Task: estimate the r²SCAN result for a normal C–C bond with one extra H close to the SiO2/4H-SiC interface on the polar faces (model 4) (1.1 Å deep in 4H-SiC, interface 1, Si-face (0001) 4H-SiC/SiO2) (remark: one site in one model; the passivant doesn't stay bonded at the defect; this method missed its lab check).
Answer: O–H bond length in charge state +1 1.009 Å, ν̃_harm(O-H), charge state +1 2911 cm⁻¹, anharmonically corrected O-H stretching frequency, q = +1 2489 cm⁻¹, harmonic O-D stretch wavenumber at charge state +1 2119 cm⁻¹ and anharmonic O-D stretching frequency, charge state +1 1902 cm⁻¹